Ga₄NP₂As [I4̄2m], +1.8% shear, axes [110] and [001]
functional: HSE06 hybrid DFT
lowest optical phonon frequency at Γ (imaginary shown as negative): 107.3 cm⁻¹